Calculated properties

crystal  functional  remark  energy barrier for the surface reaction from the adsorbed initial state [eV]
Ti(NH)F2*-to-Ti(HF)NF* step over the N/Ti-terminated TiN(100) facet  r2SCAN+rVV10//rev-vdW-DF2  the same calculation in rev-vdW-DF2 missed its lab check  2.96
the reaction CHC* → CH* + C* on Si-terminated TaSi2(10-12)  r2SCAN+rVV10//rev-vdW-DF2  the same calculation in rev-vdW-DF2 missed its lab check  1.21